First-principles data

Task: estimate the HSE06@PBE result for a sheet of PbSnCl4 (+4% uniaxial strain along a shortest lattice vector, other dimensions held).
Answer: E_vac − E_CBM 4.16 eV

Q: What does DFT-PBEsol give for LaGaO3 [Imma] (+1.5% biaxial strain in the (010) plane)?
A: The distance from La to its farthest first-shell neighbor is 2.502 Å and the strain perpendicular to the (010) plane is -1.329 %.

Task: estimate the MACE-MPA-0 (machine-learned potential) result for PtLiSi [No. 216] ((001) biaxial strain, ε = +3%).
Answer: V/N 15.9 Å³/atom

Task: estimate the GW (G₀W₀@LDA) result for zinc-blende BP [F-43m].
Answer: computed band gap E_g 1.99 eV
Measurements on it find a band gap of 2.0 eV (zinc blende).

Task: estimate the PET-OMat-S+D3(BJ) (machine-learned potential) result for 1T-SnSe2 [P-3m1] (+2.25% uniaxial strain along [11-20]).
Answer: minimum optical phonon frequency ω_min at the Γ point (imaginary modes negative) 126.2 1/cm

Q: What does DFT-PBE give for IrCu [No. 187]?
A: The density of states within about 0.2 eV of the Fermi energy is 1.173 states/eV per atom, the mean Fermi velocity ⟨v_F⟩ is 3.010 10⁵ m/s, the G_H is 87.57 GPa, the isotropic Young's modulus in the Voigt–Reuss–Hill (VRH) scheme is 233.5 GPa, the second-order elastic constant C11 is 424.8 GPa and the second-order elastic constant C12 is 191.9 GPa.

Q: What does MACE-MPA-0 (machine-learned potential) give for HfGe2SiO8 [No. 6] (remark: without LO-TO splitting)?
A: The highest Γ-point phonon frequency is 831 1/cm.

Task: estimate the DFT-PBEsol result for RuWO5 [No. 38].
Answer: distance from O to its farthest first-shell neighbor 2.096 Å

Q: What does MACE-MPA-0 (machine-learned potential) give for HfOS [No. 198]?
A: The G_H is 60.12 GPa, the isotropic Young's modulus in the Voigt–Reuss–Hill (VRH) scheme is 157.2 GPa, the second-order elastic constant C11 is 218.8 GPa, the second-order elastic constant C12 is 94.16 GPa, the second-order elastic constant C44 is 58.69 GPa and the VRH Poisson's ratio is 0.307.

Q: What does DFT-PBEsol give for ZrMoN2 [No. 187]?
A: The enthalpy of formation is -1.07 eV per atom.

Task: estimate the DFT-PBEsol result for Ba2AlTaO6 [No. 225].
Answer: electron effective mass 0.82 m_0

Q: What does PBE+U give for NiAs3O9 [No. 9]?
A: The enthalpy of formation is -1.39 eV per atom.